1. monoclinic CoGe(110)/tetragonal NbP(001) stack: r2SCAN+rVV10 (remark: the work of separation and contact potential missed their lab checks) work of separation W_sep 2.67 J/m², d_min (film–substrate) 2.07 Å, Φ(CoGe) − Φ(NbP) 0.33 eV
2. film of Ni(111) on α-cristobalite-type SiO2(111): r2SCAN+rVV10 (remark: this method failed a lab check: a work of adhesion's change between two substrates) work of separation W_sep 0.29 J/m², metal–substrate work of adhesion W_a (not exceeding 2σ_metal) 0.29 J/m², wetting angle θ 152 degrees; vs measured: Ni on SiO2: work of adhesion 1.02 J/m² (liquid metal, sessile drop)